Within r2SCAN on r2SCAN+rVV10 geometries, the 6-cation-layer unsupported (112) slab of anatase TiO2 (space group I41/amd) (with 1 adsorbed NH3 per face in a 29 Å² surface unit cell) (remark: not checked against measurements) is found to have a surface energy (mean of both faces, relative to the crystal and free NH3 at 0 K) of 0.29 J/m² and an energy of adsorption on the initially bare film, per NH3 (negative when energetically favoured) of -1.271 eV.
Within r2SCAN+rVV10//rev-vdW-DF2, the SiCl3 adsorbate on W(110) (remark: the same calculation in rev-vdW-DF2 missed its lab check; some starts fell apart, so it may be short-lived) is found to have a ΔEf (vs. HCl(g), SiH4(g), H2(g)) of -4.71 eV.